{"compound": "TiSn2S4Se2", "space_group": "P-3m1", "method": "vdW-DF-cx", "harmonic mean of the directional hole effective masses [m₀]": 0.735}
{"compound": "Li6BiSb", "space_group": "P4/mmm, tetragonal", "method": "DFT-PBEsol", "crystallographic density D_x [g/cm^3]": 4.365, "average nearest-neighbor distance [Å]": 2.836, "average bond length from Sb to its 8 closest atoms [Å]": 2.827, "average bond length from Bi to its 8 closest atoms [Å]": 2.861}
{"compound": "Be3CdS2Se2", "space_group": "R3m", "system": "on the lattice of Be3ZnS2Se2", "method": "DFT-PBEsol", "computed band gap [eV]": 0.9}
{"compound": "InAlO3", "space_group": "R3m", "method": "DFT (r2SCAN)", "unit cell dimension a [Å]": 3.243, "lattice parameter c [Å]": 17.94, "crystallographic density D_x [g/cm^3]": 5.787, "average nearest-neighbor distance [Å]": 1.936, "shortest O nearest-neighbour distance [Å]": 1.872, "distance from oxygen to the furthest atom in its first coordination sphere [Å]": 1.890}
{"compound": "Ti7Ge", "space_group": "Pm-3, cubic", "system": "using the V7Ge cell parameters", "method": "DFT-PBEsol", "frequency of the lowest Γ-point optical mode (negative values denote imaginary frequencies) [cm⁻¹]": 95.16}
{"compound": "CaNiSn2Ge", "space_group": "I4mm, tetragonal", "method": "hybrid DFT (HSE06)", "computed band gap [eV]": 0.0}
{"compound": "Rb2Na2SeTe", "space_group": "P4mm", "system": "on the lattice of Cs2Na2SeTe", "method": "DFT-PBEsol", "computed band gap [eV]": 1.7}
{"compound": "PdP2", "space_group": "C2/c, monoclinic", "method": "GW (G₀W₀@r²SCAN)", "computed smallest direct gap [eV]": 0.984}